Q: What does DFT-PBEsol give for neutral antisite Ru on the Co sublattice in MnRuCoSn in F-43m (32-atom cell, from the pure elements)?
A: The formation enthalpy is -0.1 eV.

Q: What does DFT-HSE06 give for a neutral Zr-on-Nb antisite in ZrTi4NbN6 in P3m1 (48-atom cell, from the pure elements) (remark: doubtful: it includes the strain energy of another functional's geometry)?
A: The formation enthalpy is -1.5 eV.

Q: What does SCAN give for neutral interstitial H in simple hexagonal graphite (C) (72-atom cell, from the pure elements) (remark: doubtful: it includes the strain energy of another functional's geometry)?
A: The formation enthalpy is 2.8 eV.

Task: estimate the r²SCAN+rVV10 result for a neutral vacant Pd site (12-fold site) in Pd6Sb2P in P31m (27-atom cell, from the pure elements).
Answer: formation enthalpy 0.8 eV

Q: What does DFT (LDA) give for neutral interstitial H in Na2SrPbCl6 in R3 (40-atom cell, from the pure elements) (remark: doubtful: it includes the strain energy of another functional's geometry)?
A: The formation enthalpy is 2.5 eV.

Q: What does DFT (LDA) give for a neutral vacant Te site (site 3 of 3) in Sc5AsTe5 in C2/m (33-atom cell, from the pure elements) (remark: doubtful: it includes the strain energy of another functional's geometry)?
A: The formation enthalpy is 3.8 eV.

Q: What does MS0 give for a neutral Ga-on-In antisite in InGaAs2 in P-4m2 (32-atom cell, from the pure elements) (remark: doubtful: it includes the strain energy of another functional's geometry)?
A: The formation enthalpy is -0.2 eV.

Q: What does DFT-r2SCAN give for a neutral vacant Cd site in Rb2CdSn in Cmcm (32-atom cell, from the pure elements)?
A: The formation enthalpy is 1.5 eV.

Task: estimate the PET-OMat-S (machine-learned potential) result for a neutral vacant Rh site (site 1 of 2) in Rh4PdAl5 in P4/mmm (40-atom cell, from the pure elements).
Answer: formation enthalpy 2.2 eV

Task: estimate the DFT-PBEsol result for a neutral vacant S site (site 1 of 5) in Pb3Cd3S5Se in P1 (24-atom cell, from the pure elements).
Answer: formation enthalpy 2.4 eV

Task: estimate the rev-vdW-DF2 result for a neutral vacant W site (site 3 of 3) in ordered W0.75Mo0.25S0.5Te1.5 in Pmm2 (24-atom cell, from the pure elements) (remark: doubtful: it includes the strain energy of another functional's geometry).
Answer: formation enthalpy 1.7 eV

Task: estimate the vdW-DF-C09 result for a neutral Ga-on-P antisite (site 1 of 6) in InGa5P6 in Pm (24-atom cell, from the pure elements) (remark: doubtful: it includes the strain energy of another functional's geometry).
Answer: formation enthalpy 2.1 eV